Calculated properties

At the r2SCAN+rVV10 level, Na4MgSi2Te6 (C2) shows a mean Bader effective charge QB of Na of 0.85 e, a mean Bader effective charge QB of Mg of 1.64 e, a mean Bader effective charge QB of Si of 0.78 e and a mean Bader effective charge QB of Te of -1.10 e.
At the r²SCAN level, TlEuMo2O8 (Pbcn) shows a mean Bader effective charge QB of Tl of 0.88 e, a mean Bader effective charge QB of Eu of 2.22 e, a mean Bader effective charge QB of Mo of 2.74 e and a mean Bader effective charge QB of O of -1.07 e.
According to r2SCAN+rVV10, C3H6BiN9O (P21/c) has a mean Bader effective charge QB of Bi of 1.98 e, a mean Bader effective charge QB of C of 0.29 e, a mean Bader effective charge QB of O of -1.24 e, a mean Bader effective charge QB of N of -0.23 e and a mean Bader effective charge QB of H of 0.07 e.
According to r2SCAN+rVV10, Rb3ZnCl6 (Cmc21) has a mean Bader effective charge QB of Rb of 0.88 e, a mean Bader effective charge QB of Zn of 1.16 e and a mean Bader effective charge QB of Cl of -0.63 e.
At the r2SCAN+U level, TlMnInF6 (P-31c) shows a mean Bader effective charge QB of Tl of 0.93 e, a mean Bader effective charge QB of Mn of 1.65 e, a mean Bader effective charge QB of In of 2.18 e and a mean Bader effective charge QB of F of -0.79 e.
According to r2SCAN+rVV10, K2LiCuCl6 (P21/c) has a mean Bader effective charge QB of K of 0.87 e, a mean Bader effective charge QB of Li of 0.91 e, a mean Bader effective charge QB of Cu of 1.05 e and a mean Bader effective charge QB of Cl of -0.62 e.
At the r²SCAN level, CaBi2TeO8 (Cmmm) shows a mean Bader effective charge QB of Ca of 1.63 e, a mean Bader effective charge QB of Bi of 2.29 e, a mean Bader effective charge QB of Te of 3.39 e and a mean Bader effective charge QB of O of -1.20 e.
At the r²SCAN level, Mg3Al (Pm-3m) shows a mean Bader effective charge QB of Mg of 1.23 e and a mean Bader effective charge QB of Al of -3.68 e.
According to r²SCAN, Al2CO (I-42d) has a mean Bader effective charge QB of Al of 2.42 e, a mean Bader effective charge QB of C of -3.03 e and a mean Bader effective charge QB of O of -1.81 e.
At the r²SCAN level, Co2Rh3Pt2 (Cmmm) shows a mean Bader effective charge QB of Co of 0.52 e, a mean Bader effective charge QB of Rh of -0.13 e and a mean Bader effective charge QB of Pt of -0.32 e.
According to r²SCAN, KBa2Ta3O10 (P4/mmm) has a mean Bader effective charge QB of K of 0.91 e, a mean Bader effective charge QB of Ba of 1.59 e, a mean Bader effective charge QB of Ta of 2.95 e and a mean Bader effective charge QB of O of -1.29 e.
At the r²SCAN level, Zr3Co2Al5 (P4/mbm) shows a mean Bader effective charge QB of Zr of 1.17 e, a mean Bader effective charge QB of Co of -2.92 e and a mean Bader effective charge QB of Al of 0.47 e.
According to r²SCAN, Y4SiS3 (I4/mmm) has a mean Bader effective charge QB of Y of 1.75 e, a mean Bader effective charge QB of Si of -2.15 e and a mean Bader effective charge QB of S of -1.62 e.
At the r2SCAN+rVV10 level, BaYTe2 (R-3m) shows a mean Bader effective charge QB of Ba of 1.26 e, a mean Bader effective charge QB of Y of 1.74 e and a mean Bader effective charge QB of Te of -1.50 e.
At the r²SCAN level, TiNbCu2Si4 (P4mm) shows a mean Bader effective charge QB of Ti of 1.30 e, a mean Bader effective charge QB of Nb of 1.00 e, a mean Bader effective charge QB of Cu of -0.24 e and a mean Bader effective charge QB of Si of -0.46 e.
According to r²SCAN, Nd4Si2O7S3 (I41/amd) has a mean Bader effective charge QB of Nd of 2.15 e, a mean Bader effective charge QB of Si of 3.31 e, a mean Bader effective charge QB of O of -1.61 e and a mean Bader effective charge QB of S of -1.32 e.
According to r²SCAN, PdCuAg2 (F-43m) has a mean Bader effective charge QB of Pd of -0.27 e, a mean Bader effective charge QB of Cu of 0.19 e and a mean Bader effective charge QB of Ag of 0.04 e.
According to r2SCAN+rVV10, C4H12N6NiS2 (P21/c) has a mean Bader effective charge QB of Ni of 0.72 e, a mean Bader effective charge QB of C of 0.73 e, a mean Bader effective charge QB of N of -1.00 e, a mean Bader effective charge QB of H of 0.25 e and a mean Bader effective charge QB of S of -0.29 e.
At the r²SCAN level, SrYPd4 (F-43m) shows a mean Bader effective charge QB of Sr of 1.27 e, a mean Bader effective charge QB of Y of 1.69 e and a mean Bader effective charge QB of Pd of -0.74 e.
At the r2SCAN+U level, MgCr7(SO4)12 (P1) shows a mean Bader effective charge QB of Mg of 1.80 e, a mean Bader effective charge QB of Cr of 2.05 e, a mean Bader effective charge QB of S of 4.14 e and a mean Bader effective charge QB of O of -1.37 e.
At the r2SCAN+U level, CuCoIrO6 (P-1) shows a mean Bader effective charge QB of Cu of 1.33 e, a mean Bader effective charge QB of Co of 1.57 e, a mean Bader effective charge QB of Ir of 2.33 e and a mean Bader effective charge QB of O of -0.87 e.
According to r²SCAN, Rb3RuOF5 (I4mm) has a mean Bader effective charge QB of Rb of 0.91 e, a mean Bader effective charge QB of Ru of 1.99 e, a mean Bader effective charge QB of O of -0.94 e and a mean Bader effective charge QB of F of -0.75 e.
According to r²SCAN, Ti6FePd (C2/m) has a mean Bader effective charge QB of Ti of 0.60 e, a mean Bader effective charge QB of Fe of -1.79 e and a mean Bader effective charge QB of Pd of -1.84 e.
According to r2SCAN+rVV10, Bi2Se2S (R3m) has a mean Bader effective charge QB of Bi of 1.18 e, a mean Bader effective charge QB of Se of -0.77 e and a mean Bader effective charge QB of S of -0.82 e.
At the r²SCAN level, Zr3Ni4Bi4 (I-42m) shows a mean Bader effective charge QB of Zr of 1.52 e, a mean Bader effective charge QB of Ni of -0.73 e and a mean Bader effective charge QB of Bi of -0.41 e.
According to r²SCAN, LuAgSe2 (P212121) has a mean Bader effective charge QB of Ag of 0.34 e, a mean Bader effective charge QB of Lu of 1.93 e and a mean Bader effective charge QB of Se of -1.14 e.
At the r²SCAN level, SrNi2Ir (R-3m) shows a mean Bader effective charge QB of Sr of 1.40 e, a mean Bader effective charge QB of Ni of -0.21 e and a mean Bader effective charge QB of Ir of -0.98 e.
At the r²SCAN level, Mn5Rh6Zn (Immm) shows a mean Bader effective charge QB of Mn of 0.83 e, a mean Bader effective charge QB of Rh of -0.76 e and a mean Bader effective charge QB of Zn of 0.39 e.
At the r2SCAN+U+rVV10 level, InVBr3 (Pnma) shows a mean Bader effective charge QB of In of 0.74 e, a mean Bader effective charge QB of V of 1.35 e and a mean Bader effective charge QB of Br of -0.70 e.
According to r²SCAN, Ba4PtAs (I4/mcm) has a mean Bader effective charge QB of Ba of 1.08 e, a mean Bader effective charge QB of Pt of -2.30 e and a mean Bader effective charge QB of As of -2.00 e.
According to r²SCAN, LaHfPd2 (R-3m) has a mean Bader effective charge QB of La of 1.49 e, a mean Bader effective charge QB of Hf of 1.39 e and a mean Bader effective charge QB of Pd of -1.44 e.
At the r²SCAN level, BaMg2InSn (P4/nmm) shows a mean Bader effective charge QB of Ba of 1.22 e, a mean Bader effective charge QB of Mg of 1.39 e, a mean Bader effective charge QB of In of -1.35 e and a mean Bader effective charge QB of Sn of -2.64 e.